According to r2SCAN+rVV10, Ba2YInS5 (Cmc21) (at 300 K) has a median speed (heat carriers along the worst direction) of 1.5 km/s and a median lifetime (heat carriers along the worst direction) of 17 ps.

At the r2SCAN meta-GGA level, AgCrTeO6 (Cc) (at 300 K) shows a median speed (heat carriers along the best direction) of 2.1 km/s and a median lifetime (heat carriers along the best direction) of 9.7 ps.

At the r2SCAN meta-GGA level, Ta3AlC2 MAX phase (at 600 K) shows a median speed (heat carriers along the best direction) of 1.7 km/s and a median lifetime (heat carriers along the best direction) of 19 ps.

At the r2SCAN+rVV10 level, FrZnI3 (Cmc21) (at 300 K) shows a median speed (heat carriers along the worst direction) of 0.67 km/s and a median lifetime (heat carriers along the worst direction) of 6.0 ps.

According to r2SCAN meta-GGA, Tb2Ti2O5S2 (I4/mmm) (at 600 K) has a median speed (heat carriers along the worst direction) of 2.9 km/s and a median lifetime (heat carriers along the worst direction) of 20 ps.

At the r2SCAN+rVV10 level, BaMg2Sb2 (I4/mmm) (at 300 K) shows a median speed (heat carriers along the best direction) of 1.4 km/s and a median lifetime (heat carriers along the best direction) of 4.0 ps.

At the r2SCAN+rVV10 level, ZrSe2 (R-3m) (at 300 K) shows a median speed (heat carriers along the worst direction) of 2.0 km/s and a median lifetime (heat carriers along the worst direction) of 63 ps.

At the r2SCAN+rVV10 level, Ba2MnHfSe5 (Cmc21) (at 300 K) shows a median speed (heat carriers along the worst direction) of 1.2 km/s and a median lifetime (heat carriers along the worst direction) of 21 ps.

At the r2SCAN meta-GGA level, beta-CdUO4 (at 300 K) shows a median speed (heat carriers along the best direction) of 2.5 km/s and a median lifetime (heat carriers along the best direction) of 8.2 ps.

According to r2SCAN meta-GGA, YWN3 (P21/m) (at 300 K) has a median speed (heat carriers along the worst direction) of 2.1 km/s and a median lifetime (heat carriers along the worst direction) of 15 ps.

At the r2SCAN meta-GGA level, Cs2SnAs2O6 (P-3m1) (at 300 K) shows a median speed (heat carriers along the worst direction) of 1.1 km/s and a median lifetime (heat carriers along the worst direction) of 6.5 ps.

At the r2SCAN meta-GGA level, Ga4SiO8 (C2/m) (at 600 K) shows a median speed (heat carriers along the worst direction) of 2.8 km/s and a median lifetime (heat carriers along the worst direction) of 5.3 ps.

According to r2SCAN+rVV10, RbFeS2 (C2/c) (at 300 K) has a median speed (heat carriers along the best direction) of 2.1 km/s and a median lifetime (heat carriers along the best direction) of 2.2 ps.

At the r2SCAN+rVV10 level, 1T-TiTe2 (P-3m1) (at 600 K) shows a median speed (heat carriers along the worst direction) of 0.96 km/s and a median lifetime (heat carriers along the worst direction) of 25 ps.

At the r2SCAN meta-GGA level, MgSbAsO6 (P-31c) (at 600 K) shows a median speed (heat carriers along the best direction) of 3.3 km/s and a median lifetime (heat carriers along the best direction) of 4.6 ps.

According to r2SCAN meta-GGA, BaMgAsF (P4/nmm) (at 600 K) has a median speed (heat carriers along the best direction) of 1.5 km/s and a median lifetime (heat carriers along the best direction) of 3.9 ps.

According to r2SCAN+rVV10, MnRuSe2 (P-4m2) (at 600 K) has a median speed (heat carriers along the worst direction) of 1.2 km/s and a median lifetime (heat carriers along the worst direction) of 33 ps.

At the r2SCAN meta-GGA level, Fr2CaH4 (I4/mmm) (at 300 K) shows a median speed (heat carriers along the best direction) of 1.1 km/s and a median lifetime (heat carriers along the best direction) of 26 ps.

At the r2SCAN meta-GGA level, Rb2LiPO4 (Cmc21) (at 300 K) shows a median speed (heat carriers along the worst direction) of 1.5 km/s and a median lifetime (heat carriers along the worst direction) of 4.6 ps.

At the r2SCAN+rVV10 level, HfSnS3 (Pnma) (at 300 K) shows a median speed (heat carriers along the worst direction) of 1.1 km/s and a median lifetime (heat carriers along the worst direction) of 24 ps.

At the r2SCAN meta-GGA level, K3Ta3O6(BO3)2 (P-62m) (at 300 K) shows a median speed (heat carriers along the best direction) of 3.3 km/s and a median lifetime (heat carriers along the best direction) of 0.97 ps.

According to r2SCAN+U, BaNi2(AsO4)2 (R-3) (at 600 K) has a median speed (heat carriers along the best direction) of 2.1 km/s and a median lifetime (heat carriers along the best direction) of 2.5 ps.

At the r2SCAN+rVV10 level, RbKCd2P2 (P-3m1) (at 300 K) shows a median speed (heat carriers along the worst direction) of 1.1 km/s and a median lifetime (heat carriers along the worst direction) of 7.3 ps.

According to r2SCAN meta-GGA, CaScS2F (P4/nmm) (at 300 K) has a median speed (heat carriers along the worst direction) of 2.6 km/s and a median lifetime (heat carriers along the worst direction) of 12 ps.

At the r2SCAN meta-GGA level, BaGe4O9 (P321) (at 600 K) shows a median speed (heat carriers along the worst direction) of 1.9 km/s and a median lifetime (heat carriers along the worst direction) of 5.0 ps.

According to r2SCAN+rVV10, Hg2As3Br (C2/c) (at 300 K) has a median speed (heat carriers along the best direction) of 1.0 km/s and a median lifetime (heat carriers along the best direction) of 7.5 ps.

At the r2SCAN+rVV10 level, PtGeS3 (C2/m) (at 300 K) shows a median speed (heat carriers along the worst direction) of 0.91 km/s and a median lifetime (heat carriers along the worst direction) of 30 ps.

According to r2SCAN meta-GGA, SrB2S4 (Cccm) (at 600 K) has a median speed (heat carriers along the worst direction) of 2.2 km/s and a median lifetime (heat carriers along the worst direction) of 7.4 ps.

At the r2SCAN meta-GGA level, SrSbAsO6 (P312) (at 300 K) shows a median speed (heat carriers along the best direction) of 2.4 km/s and a median lifetime (heat carriers along the best direction) of 12 ps.

According to r2SCAN meta-GGA, CuSeO4 (C2/c) (at 300 K) has a median speed (heat carriers along the best direction) of 2.4 km/s and a median lifetime (heat carriers along the best direction) of 12 ps.

According to r2SCAN+rVV10, GaGeSe (R-3m) (at 300 K) has a median speed (heat carriers along the best direction) of 1.7 km/s and a median lifetime (heat carriers along the best direction) of 42 ps.

According to r2SCAN meta-GGA, Sr2YAlS5 (Cmc21) (at 300 K) has a median speed (heat carriers along the worst direction) of 2.2 km/s and a median lifetime (heat carriers along the worst direction) of 16 ps.